Within r2SCAN+rVV10, AcMgTe (space group No. 139) is found to have a density of 6.25 g/cm³, an energy above competing phases of 242 meV/atom, a cohesive energy of 3.64 eV/atom and a states at Fermi level of 0.65 per eV per atom. W11Cr5 (space group No. 6) was studied in DFT (PBEsol), where its volume equals 14.4 Å³ per atom. The (10-14) surface of pilsenite (Bi4Te3) (space group R-3m) was studied in r2SCAN+rVV10, where its work function equals 4.38 eV. Within r2SCAN+rVV10, the (101) surface of MgCdSi2P4 (space group I-4) is found to have a surface energy of 1.16 J/m². ErMn2Ge2(001) (space group No. 139) (slab: large) was studied in RPBE, where its adsorption energy of H by RPBE equals -0.258 eV. Within DFT (r2SCAN), half-Heusler ScRhTe is found to have a density of 7.41 g/cm³, an energy above competing phases of -83 meV/atom and a cohesive energy of 5.10 eV/atom. Within DFT (r2SCAN), Tb2Ir2Si(11-1) (space group No. 15) is found to have a work function of 3.28 eV. Within DFT (r2SCAN), Li3CrV2O6 (space group C2/m) is found to have a density of 4.28 g/cm³, an energy above competing phases of 23 meV/atom and a cohesive energy of 5.39 eV/atom. Cu2HgSiTe2Se2(100) (space group No. 5) was studied in r2SCAN+rVV10, where its ionization energy equals 4.84 eV. Within hybrid DFT (HSE06), Ba7CaGe8O24 (space group No. 1) is found to have a formation energy of -2.35 eV per atom. Bi2MnSe4 (space group No. 12) was studied in r2SCAN+rVV10, where its electrons' distance to the next band at their edge equals 0.28 eV, its holes' least distance to the next band, among the states near their edge equals 0.11 eV, its hole mass in the lightest direction equals 0.50 mₑ, its hole mass in the heaviest direction equals 0.90 mₑ, its distance from the holes' edge to the other spin's equals 0.00 eV and its holes' distance to the next band at their edge equals 0.20 eV. CdAl4As4Se (space group No. 160) was studied in DD-r2SCANH with spin-orbit coupling, where its calculated band gap equals 2.41 eV. BaMg6Si2 (space group No. 12) was studied in DFT (r2SCAN), where its volume equals 24.7 Å³ per atom. Hf4BN3 (space group Pm-3m) was studied in r2SCAN+rVV10, where its density equals 13.24 g/cm³, its energy above competing phases equals -1 meV/atom, its cohesive energy equals 7.67 eV/atom and its states at Fermi level equals 0.26 per eV per atom. Hf2TiO6 (space group No. 14) was studied in DD-r2SCANH with spin-orbit coupling, where its excess of the least direct gap over the band gap by DD-r2SCANH equals 0.04 eV. Sc3MoN4 (space group No. 13) was studied in r2SCANh, where its magnetic moment equals 0.00 μB per atom. Within r2SCAN+U, Th2TiO6 (space group No. 19) is found to have a shear modulus of 65 GPa and a Young's modulus of 171 GPa. Within DFT (r2SCAN), LiSrN (space group No. 131) is found to have a formation energy of -0.61 eV per atom. CuGa5Te8 (space group No. 5) was studied in r2SCAN+rVV10, where its formation energy equals -0.37 eV per atom. Within r2SCAN+rVV10, Cs3Ca2Cl7 (space group No. 139) is found to have a magnetic moment of 0.00 μB per atom. Within DFT (r2SCAN), LaOsGe3(001) (space group No. 107) is found to have a surface energy of 1.23 J/m². Within the study of adsorption in HSE06 (starting from r2SCAN's structures), Ti3NbGe2C2(10-10) (space group No. 156) (remark: on one of two sides that nearly tie) is found to have an adsorption energy of OH by HSE06 of -1.13 eV. LaYO3 (space group Ibca) was studied in hybrid DFT (HSE06), where its calculated least direct gap equals 5.24 eV, its calculated band gap with spin-orbit coupling equals 5.22 eV, its density equals 5.55 g/cm³ and its energy above competing phases equals 32 meV/atom. Within r2SCAN+rVV10, Ba5Bi2O2 (space group P4/mmm) is found to have a volume of 33.9 Å³ per atom.